Computed values

The (111) facet of cubic Ti6Ga2C (Fm-3m) (film 4.7 angstroms in thickness) was studied in PBEsol, where its avg. NN distance rNN equals 2.227 Å, its geometric slab thickness excluding atomic radii equals 2.356 Å and its min. internuclear distance equals 2.046 Å. A (001) thin film of Pt6Ni2Al (~8 Å thick, indexed on the ordered crystal's axes, outermost Pt replaced by Ir) was studied in PBEsol, where its avg. NN distance rNN equals 2.483 Å, its thickness between the outermost atoms equals 6.203 Å and its first-neighbor distance from a substitutional site to the film's host atoms equals 2.435 Å.